crystal & symmetry & system & functional & remark & result \\
\hline
Cs$_3$RbSc$_4$S$_8$ & No. 160 & - & WC & doubtful: it includes the strain energy of another functional's geometry & enthalpy of formation -1.96 eV/atom \\
HfTi$_2$O & - & thin (100)-oriented layer, thickness: approx. 9 Å, indexing: ordered cell & HSE06 hybrid DFT & - & E$_{vac}$ − E$_F$ 4.05 eV \\
La$_6$ZnIn & No. 139 & - & SevenNet-l3i5 (machine-learned potential) & doubtful: it relaxed to a cell whose proportions differ from the given one's by over 8%; without LO-TO splitting & highest phonon wavenumber at q = 0 (without LO–TO splitting) 91 cm⁻¹ \\
CaPtAs(11$\bar{2}$0) surface & No. 187 & 8.4 Å thick layer & MACE-MPA-0 (machine-learned potential) & - & surface energy 0.92 J/m² \\
rock-salt zirconium carbide & No. 225 & B atom occupying a C lattice site, substitution level 1/16 & r2SCAN meta-GGA & - & D(E) averaged from about 0.4 eV below to about 0.4 eV above E$_F$ 0.170 states/eV per atom \\
Ga$_8$PAs$_7$ & No. 146 & Si atom occupying a Ga lattice site (site 2 of 4), substitution level 1/16 & r2SCAN+D3(BJ)-ATM & - & substitution energy 1.27 eV \\
SnGe$_4$C(010) surface & No. 8 & 5.7 Å thick layer & DFT (PBEsol) & - & surface energy 0.90 J/m² \\
InGa$_4$Bi(11$\bar{2}$0) surface & No. 191 & 7.1 Å thick layer & r2SCAN meta-GGA & doubtful & D(E) averaged from about 0.2 eV below to about 0.2 eV above E$_F$ 0.393 states/eV per atom \\
Zr4CoAg & P4/mmm & (110) surface, 4.5 Å film & HSE12s & - & theoretical energy gap 0.00 eV \\
2H-tantalum diselenide & No. 194 & - & r2SCAN+rVV10 & - & D(E) averaged from about 0.4 eV below to about 0.4 eV above E$_F$ 0.625 states/eV per atom \\
AgCuF$_6$ & No. 148 & - & r2SCAN meta-GGA & doubtful & electron effective mass 2.15 mₑ \\
CrAl2 & I41/amd & (001) surface, 5.8 Å film & DFT-LDA & - & E$_{vac}$ − E$_F$ 4.52 eV \\
Y$_6$GaTe$_5$(010) surface & No. 12 & 19.2 Å thick layer & r2SCAN meta-GGA & - & average distance from each atom to its closest neighbor 2.934 Å; extent of the slab's atomic coordinates along the surface normal 17.70 Å; minimum distance between any two atoms 2.745 Å \\
PbVAsO6 & P312 & neutral O vacancy, 27-atom cell & r2SCANh & doubtful & theoretical widest band gap in the vicinity of the Fermi level 1.376 eV \\
CaLa$_2$Te$_3$(10$\bar{1}$0) surface & No. 164 & 11.7 Å thick layer & HSE06 hybrid DFT & - & D(E) averaged from about 0.2 eV below to about 0.2 eV above E$_F$ 0.626 states/eV per atom \\
NbAu2 & P6/mmm & Pb substituting for Au, 1 in 18 & r2SCAN+rVV10 & doubtful: it includes the strain energy of another functional's geometry & substitution energy 2.06 eV \\
CaTl$_2$I$_4$ & No. 12 & - & DFT (PBEsol) & - & enthalpy of formation -1.19 eV/atom \\
Na$_2$TaBiO$_6$ & No. 146 & Mo atom occupying a Ta lattice site, doped with 25% molybdenum & DFT-LDA & - & theoretical widest band gap in the vicinity of the Fermi level 0.959 eV; theoretical occupied-unoccupied gap 0.000 eV \\
NbPtCu(11$\bar{2}$0) surface & No. 187 & 6.5 Å thick layer & DFT-LDA & - & E$_{vac}$ − E$_F$ 4.79 eV \\
Rb$_2$TiF$_5$(100) surface & No. 71 & 10.0 Å thick layer & optB88-vdW & - & largest on-site spin moment 0.924 μB \\
Ta$_3$W$_2$N$_5$ & No. 187 & neutral Ta vacancy defect (site 1 of 2), cell size N$_{atoms}$ = 40 & r2SCAN meta-GGA & - & D(E) averaged from about 0.4 eV below to about 0.4 eV above E$_F$ 0.302 states/eV per atom \\
K$_4$OBr$_2$ & No. 139 & S atom occupying a Br lattice site, substitution level 1/10 & r2SCAN meta-GGA & - & unit-cell edge length a 5.101 Å; unit cell dimension c 16.50 Å; doped-site bond distance d$_{avg}$, averaged over the 9 nearest neighbours 3.295 Å; relative change in volume per atom -1.717 % \\
Y$_2$CdGe$_2$ & No. 127 & Au atom occupying a Cd lattice site, substitution level 1/6 & DFT (PBEsol) & - & unit-cell edge length a 7.161 Å; unit cell dimension c 4.182 Å; doped-site bond distance d$_{avg}$, averaged over the 4 nearest neighbours 2.790 Å; relative change in volume per atom -0.779 % \\
La8AgSn2 & C2/m & (100) surface, 9.4 Å film & r2SCAN meta-GGA & - & average distance from each atom to its closest neighbor 3.208 Å; extent of the slab's atomic coordinates along the surface normal 7.354 Å; minimum distance between any two atoms 3.146 Å \\